Calculated properties

Task: estimate the HSE06 result for CuInSnSe$_{4}$ (I$\bar{4}$).
Answer: calculated E$_{g}$ 1.26 eV
Experimentally, CuInSnSe4 (tetragonal) has a band gap of 0.71 eV.

Q: What does HSE06 give for La$_{4}$FeGa$_{3}$O$_{12}$ (P$\bar{1}$)?
A: The calculated E$_{g}$ is 3.78 eV.

Task: estimate the HSE06 result for AgPS$_{3}$ (P4$_{2}$/mnm).
Answer: calculated E$_{g}$ 2.51 eV

Q: What does HSE06 give for SnF$_{2}$ (C2/m)?
A: The calculated E$_{g}$ is 4.16 eV.